Calculated properties

## orthorhombic Rh-Co compound Rh3Co7 (space group Amm2, no. 38)
HSE06 results
mean density of states in a window of roughly ±0.2 eV centred on E_F: 0.311 states/eV per atom
spin polarization ratio near the Fermi energy: -22.89 %
maximum atom-resolved spin moment: 2.173 μB